Task: estimate the r2SCAN+U+rVV10 result for V2Te2O7F2 (P-1) (at 300 kelvin).
Answer: lattice thermal conductivity along the a axis within a single 100 nm grain 2.6 W m-1 K-1 and κ_L ∥ c (within one 100 nm grain) 2.5 W m-1 K-1